* atomic oxygen on the Pd(111) surface following a 1 L O₂ exposure at 700 K: kinetic Monte Carlo on PET-MAD (a learned potential) surface coverage of O atoms 0.23 ML